an adlayer of cod on Al/Cu-terminated θ-CuAl2(101), 1.88 nm² cell, cod: 1,5-cyclooctadiene / RPBE//rev-vdW-DF2 (remark: not checked against measurements; a forced packing, past saturation) / mean adsorption energy per adsorbate (negative if bound) (4.3 per nm²): 2.15 eV
ScF3(100) at its fivefold site, ligand transfer F* + AlCl(CH3)2 → CH3* + AlFCl(CH3), which hands CH3 to a top Sc atom (originally bonded to 5 F; already with 2 CH3 in place of as many F), 1.62 nm² cell / RPBE//r2SCAN+rVV10 (remark: not checked against measurements; a ligand lies under the surface in that form) / reaction energy (from the separated reactants to the separated products, in the surface's lowest form found): 1.02 eV
Co(CH2CHCH2)(CO)3 on N(CH3)2-covered, Si-terminated CoSi2(111) (N(CH3)2 coverage 2.7 nm⁻²), 1.49 nm² surface supercell / RPBE//rev-vdW-DF2 (remark: the same calculation in rev-vdW-DF2 missed its lab check on clean surfaces) / adsorption energy (negative if bound): 0.58 eV / change in adsorption energy from the clean surface (positive if weaker): 0.29 eV
θ-Al2O3 [C2/m, monoclinic], N_{O}–N_{O} complex, charge +1, spin 1/2, on the O site with 3 Al at a mean 1.79 Å and the O site with 3 Al at a mean 1.79 Å, about C2h symmetry, nucleus: O with 3 Al at 1.76 to 1.88 Å, 2.96 Å from the atom with the most spin, mean of 4 alike / r2SCAN on HSE06 geometries (remark: this charge is never the stable one) / quadrupole coupling eQVzz/h of ¹⁷O: 2.54 MHz / net spin on the atom (in its Voronoi cell): 0.009 electrons
low-quartz SiO2 (0001) surface covered with geminal silanols at 9.7 OH groups per nm², etch step (*O)SiF3 + FNO(g) → *ONO + SiF4(g) (FNO breaking the last Si-O back bond; once the site has reacted with 1 HF), 1.44 nm² supercell / HSE06-D3(BJ)//r2SCAN+rVV10 with a CCSD(T) cluster correction (remark: not checked against measurements) / adsorption energy before reaction (negative if bound): -0.23 eV / reaction energy (from the separated reactants to the separated products): 0.27 eV / reaction energy (from the separated reactants to the adsorbed products, before desorption): -0.14 eV
aqueous cleavage of the Ge-O bond of Ge(GeH3)3-OGeH3 (a cluster model of germanium's native oxide) by HF with H3O⁺, 3 more waters included explicitly, 1 mol dm⁻³ etchant with its components already associated, proceeds associatively / LC-ωPBE-D3(BJ)/SMD//B3LYP-D4 (remark: this method missed its lab check) / Gibbs energy barrier at 25 °C (largest rise from the reactants or any minimum reached first): 14.1 kJ/mol / log10 of the Eyring rate per bond in s⁻¹ (25 °C, 1 mol/L of preassociated etchant): 10.3
4H-SiC, S_{C}–Be_{Si} complex, lowest-energy structure taken separately for each charge / DD-r2SCAN (remark: not checked against measurements) / relaxation volume (charge 0): 6.8 Å³ / slope of the formation energy with tensile biaxial strain in the (001) plane (charge 0): -179 meV/% / slope of the formation energy with tensile strain under uniaxial stress along [100] (charge 0, minimum over orientations): -77 meV/% / slope of the formation energy with tensile strain under uniaxial stress along [100] (charge 0, maximum over orientations): -69 meV/%
amorphous InGaZnO4 (cooled at 3 K/ps), O atom (neighbours Ga at 1.87 Å (which has 4 O), In at 2.15 Å (6 O), In at 2.16 Å (4 O); 2.44 Å from the defect) at interstitial H (charge -1; as H on metal; nearest metals Ga at 1.8 Å, In at 1.9 Å, Ga at 2.6 Å, In at 2.8 Å and Zn at 3.5 Å) / r2SCAN meta-GGA (remark: not checked against measurements; a learned potential made the glass; usually not the lowest form at this charge; includes a lasting rearrangement of the glass; without the cell's charged background, about 0.2 eV higher per unit of positive charge; with the core hole its sign may differ) / initial-state O 1s binding-energy shift (relative to its element's mean in the defect-free film): -0.49 eV / initial-state O 1s binding-energy shift (relative to the same atom without the defect): -0.55 eV
hydroxylated monoclinic ZrO2(001), with 7.5 bridging OH per nm², reaction O-H* + TaCl5 → O-TaCl4* + HCl (first ligand exchange), 1.07 nm² cell / HSE06-D3(BJ)//r2SCAN+rVV10 (remark: r2SCAN+rVV10 missed its lab check on barriers; a higher saddle may lie on the way; a lower path may exist; the path ends above the lowest product, and the step's own rise may be far lower; the saddle may be that of another motion) / overall barrier (largest rise from any state to a later one, desorption included): 1.79 eV
Nb_Hf in the a-HfO2/a-SiO2 stack between TiN(001) contacts with 1.7 excess O per nm², interface 1 (with the amorphous HfO2), 2.6 Å from the electrode's outermost plane, site with 1 N + 6 O neighbours, 8.6×10¹³ per cm² / r2SCAN meta-GGA (remark: one site in one model; not checked against measurements) / formation energy at the electrode's Fermi level (against bcc Nb and hcp Hf): 2.88 eV
O(2×2)/Ru(0001) surface with hcp-site O at 1/4 ML coverage, surface Ru atom (bonded to H, O and 9 Ru; 1.1 Å below the adsorbate-free surface's top heavy atom) beside the adsorbed product of the step MeOH → OMe* + H* (MeOH dissociates at a bond to H), at a coverage of 0.99/nm² / r2SCAN+rVV10 (remark: the product may have lower forms) / bond length Ru-H: 1.90 Å / bond length Ru-O: 2.01 Å / shortest bond length Ru-Ru: 2.59 Å / longest bond length Ru-Ru: 2.82 Å
gas-phase insertion Ti(CH3)2Cp2 + SiCl2 → Ti(SiCl2CH3)(CH3)Cp2 / ωB97X-D3(BJ) / activation entropy at 298 K and 1 bar (from separated reactants, singlet path): -174.7 J/(mol K) / zero-point contribution to the activation enthalpy (from separated reactants, singlet path): 2.7 kJ/mol